Within DFT (r2SCAN), monoclinic Y₉Sn₃PTe₅ in C2 (dopants on nearby sites) is found to have a density of states within about 0.4 eV of the Fermi level of 0.260 states/eV per atom.
Within DFT-PBEsol, Se substituting for Te (Se_Te) (site 2 of 4) in trigonal W₃VS₄Te₄ in P3m1 (on 1 of 16 sublattice sites) is found to have a density of states within about 0.4 eV of the Fermi level of 0.221 states/eV per atom, a spin polarisation near the Fermi level of -20.36 %, a net spin moment of the cell of 3.641 μB and a largest spin moment on one atom of 1.032 μB.
Within DFT-PBEsol, neutral Zn on the Cu site (ZnCu) (site 2 of 3) in tetragonal Ca₂Cu₄ZnGe₃ in P-4m2 (30-atom host supercell) is found to have a density of states within about 0.4 eV of the Fermi level of 0.391 states/eV per atom.
rock-salt ZrN in Fm-3m was studied in r²SCAN+SOC, where its density of states within about 0.4 eV of the Fermi level equals 0.321 states/eV per atom.